{"compound": "ScHI₂", "space_group": "R3m", "system": "+3% shear strain between [1-100] and [0001]", "method": "optB88-vdW", "harmonic average of the effective mass of holes over crystal directions [mₑ]": 0.900}
{"compound": "Ga₅N₂P₂As", "space_group": "C2", "system": "C2 order", "method": "r²SCAN", "harmonic average of the effective mass of holes over crystal directions [mₑ]": 0.235, "energy relative to the ordered Imm2 structure [meV per atom]": -2.059}
{"compound": "HfYNO₂", "space_group": "I2₁2₁2₁", "system": "at 20 GPa", "method": "r²SCAN", "harmonic average of the effective mass of holes over crystal directions [mₑ]": 1.031}
{"compound": "MgSe", "space_group": "R3̄m", "method": "rev-vdW-DF2", "harmonic average of the effective mass of holes over crystal directions [mₑ]": 0.883}
{"compound": "Sc2Zn2O5", "space_group": "P-3m1", "method": "r2SCAN+rVV10", "harmonic average of the effective mass of holes over crystal directions [mₑ]": 1.306}
{"compound": "Pb3CdSnTe5", "space_group": "R3m", "system": "+0.8% biaxial strain in the (0001) plane", "method": "r²SCAN", "harmonic average of the effective mass of holes over crystal directions [mₑ]": 0.199, "E(ε) − E(0) [meV per atom]": 0.823, "direction-averaged in-plane stress σip (positive for tension) [GPa]": 0.522}
{"compound": "PF₃", "space_group": "Ama2", "system": "+0.75% biaxial strain in the (100) plane", "method": "PBEsol+D3", "remark": "doubtful", "harmonic average of the effective mass of holes over crystal directions [mₑ]": 6.682}
{"compound": "BeP₂", "space_group": "P2₁/c", "system": "at 10 GPa", "method": "PBEsol", "harmonic average of the effective mass of holes over crystal directions [mₑ]": 0.378}